Task: estimate the r²SCAN+rVV10 result for Ba5As3H in P63/mcm.
Answer: density 5.25 g/cm³, energy above competing phases -29 meV/atom and cohesive energy 3.79 eV/atom